Computed values

compound, case, theory, remark, Zr 3d5/2 relative binding energy (substrate line set to zero) [eV]
hydroxylated m-ZrO2(-111) slab with 4.5 bridge-bonded OH per nm² of surface, "surface Zr atom (bonded to 6 O, and to Cl of the adsorbate; 1.5 Å below the adsorbate-free surface's top heavy atom; one of 2 alike) beside intact adsorbed AlCl3, surface coverage 0.75 nm⁻²", HSE06 ΔSCF on r2SCAN+rVV10 geometries, "its lab check passed, but had no case like this; a bond of the surface opens; less sure for a transition metal in a compound", 0.05